First-principles data

r2SCAN+rVV10 gives the band of the wag of NH2 bonded to Hf and Si (the 3rd highest in wavenumber of 3 such; one mode per cell) at the reacting site before the step N-HfCl3* + NH3 → N-HfCl2(NH2)* + HCl (earlier: HfCl4 binds at N-H and loses Cl as HCl) on (0001)-oriented β-Si3N4 with 6.0 NH2 and 6.0 NH surface species per nm² (cell area 1.5 nm²) (remark: less sure, as it couples to atoms that were held) a participation of the named motion in the band of 78 %.
r2SCAN+rVV10 gives the band of the antisymmetric Si-C stretch of CH3 bonded to Si (mixed with the rock of CH3 bonded to Si; motion of the slab's own bonds; the lower in wavenumber of 2 such; one mode per cell) at the reacting site after the step N-H* + SiMe3(NMe2) → N-SiMe3* + HNMe2 on α-cristobalite SiO2(101) with 4.9 NH2 per nm² (1.6 nm² cell) (remark: one of several forms of this termination; the product may have lower forms; less sure, as it couples to atoms that were held) a participation of the named motion in the band of 41 %.
r2SCAN+rVV10 predicts that the band of the bend of NH bonded to Hf and Si (mixed with the wag of NH2 bonded to Si; the lower in wavenumber of 2 such; one mode per cell) at the reacting site after the step N-H* + HfCl4 → N-HfCl3* + HCl on Si(100)-2×1 saturated with one NH2 and one H per dimer (NH2 groups aligned on one side of the row) (cell area 1.2 nm²) (remark: the product may have lower forms) has a participation of the named motion in the band of 64 %.
r2SCAN+rVV10 gives the band of the rock of CH3 bonded to Si (the highest in wavenumber of 3 such; 3 modes per cell) at the reacting site after the step O-H* + SiMe3(NMe2) → O-SiMe3* + HNMe2 on OH-terminated monoclinic HfO2(001) (7.6 bridging OH nm⁻²) (cell area 1.1 nm²) (remark: the product may have lower forms) a participation of the named motion in the band of 71 %.
r2SCAN+rVV10 gives the band of the Al-O stretch of OH bonded to two Al (mixed with the motion of the slab's own bonds; one mode per cell) at the reacting site after the step O-H* + SiMe2(NMe2)2 → O-SiMe2(NMe2)* + HNMe2 on α-Al2O3(0001) (hydroxylated, bridging OH: 15.3 nm⁻²) (cell area 1.4 nm²) (remark: the product may have lower forms; less sure, as it couples to atoms that were held) a participation of the named motion in the band of 40 %.